Calculated properties

When VP4 (C2/c) is calculated with r2SCAN, the shear modulus is 62 GPa and the tensile modulus is 148 GPa.
When Hf1 Ni2 Sb1 (P6₃/mmc, No. 194) is calculated with r2SCAN, the shear modulus is 69 GPa and the tensile modulus is 182 GPa.